* In2Sc6CN (P4/mmm): DFT (r2SCAN) N(E) within ~0.2 eV of EF 0.370 states/eV per atom, isotropic shear modulus μ (Hill approximation) 89.05 GPa, polycrystalline Young's modulus (Hill) 209.6 GPa, C11 226.0 GPa, C12 48.90 GPa, C13 48.84 GPa
* Rh4CoCr2V (I4/mmm), P = 3 GPa: DFT-PBEsol (remark: doubtful) N(E) within ~0.2 eV of EF 1.117 states/eV per atom, spin polarisation near the Fermi level 26.88 %, largest single-site spin moment (m_max) 1.349 μ_B
* In3MgIr (Pm-3m): AM05 N(E) within ~0.2 eV of EF 0.451 states/eV per atom
* Hf2ZrTiN4 (C2/m), +2% uniaxial strain along [100]: DFT (LDA) N(E) within ~0.2 eV of EF 0.363 states/eV per atom
* Al4Ni3Co (Pmmm), (100) in-plane biaxial strain of +1%: DFT (r2SCAN) N(E) within ~0.2 eV of EF 0.439 states/eV per atom, E_strain 1.445 meV per atom, average of the two in-plane principal stresses (tension taken as positive) 2.472 GPa
* In4ScY3 (Im-3m): DFT (LDA) N(E) within ~0.2 eV of EF 0.550 states/eV per atom
* hcp niobium metal: hybrid DFT (HSE06) N(E) within ~0.2 eV of EF 1.071 states/eV per atom, average band velocity magnitude at EF 5.641 10⁵ m/s, energy relative to bcc 316.6 meV per atom
* AlNi4 (I4/m): hybrid DFT (HSE06) N(E) within ~0.2 eV of EF 0.490 states/eV per atom
* Sc2STe2 (R-3m): LDA (VWN) N(E) within ~0.2 eV of EF 0.134 states/eV per atom
* Al6W2Ti (C222): SOGGA N(E) within ~0.2 eV of EF 0.781 states/eV per atom
* BiVO3 (Pm-3m): LDA (VWN) (remark: not the ground state) N(E) within ~0.2 eV of EF 0.589 states/eV per atom, largest single-site spin moment (m_max) 0.000 μ_B
* HfTi3CN3 (P4/mmm): rVV10 N(E) within ~0.2 eV of EF 0.409 states/eV per atom
* SnPt4Sc5 (P4/mmm), +2.4% [100] uniaxial strain: DFT (r2SCAN) N(E) within ~0.2 eV of EF 0.581 states/eV per atom
* Ga4AuAgPt2 (Pm), (010) biaxial strain, ε∥ = +2%, ε⊥ = 0: hybrid DFT (HSE06) N(E) within ~0.2 eV of EF 0.218 states/eV per atom, average of the two in-plane principal stresses (tension taken as positive) 4.757 GPa
* cobalt distannide (I4/mcm), +2% [100] uniaxial strain: DFT (LDA) N(E) within ~0.2 eV of EF 0.534 states/eV per atom
* ordered PdSi0.25Ge0.75 (Pmm2): optB86b-vdW N(E) within ~0.2 eV of EF 0.738 states/eV per atom
* TaW2Cu (Fm-3m): BEEF-vdW N(E) within ~0.2 eV of EF 0.951 states/eV per atom
* tantalum(IV) sulfide (Fmm2): MS1 N(E) within ~0.2 eV of EF 0.748 states/eV per atom, average band velocity magnitude at EF 2.701 10⁵ m/s
* B2 AlIr (Pm-3m): WC N(E) within ~0.2 eV of EF 0.320 states/eV per atom, average band velocity magnitude at EF 4.056 10⁵ m/s
* Ru3YSi2 (P6/mmm), (10-10) in-plane biaxial strain of -1%: DFT-PBEsol (remark: doubtful) N(E) within ~0.2 eV of EF 0.890 states/eV per atom
* TiLaP2 (R-3m): optB88-vdW N(E) within ~0.2 eV of EF 0.575 states/eV per atom, average band velocity magnitude at EF 3.958 10⁵ m/s
* Rh3Nb (P6_3/mmc): DFT (LDA) N(E) within ~0.2 eV of EF 0.649 states/eV per atom
* K2CrCl2Br2 (I4/mmm): SCAN N(E) within ~0.2 eV of EF 0.134 states/eV per atom, spin polarisation near the Fermi level 100 %, largest single-site spin moment (m_max) 3.800 μ_B
* AlAgPtRh (F-43m), P = 10 GPa: DFT-PBEsol N(E) within ~0.2 eV of EF 0.605 states/eV per atom, average band velocity magnitude at EF 4.280 10⁵ m/s